When Nb2TiWO8 (#8) (+1.5% uniaxial strain along [001], other dimensions held) is calculated with PBE, the N(E) within ~0.4 eV of EF is 0.377 states/eV per atom.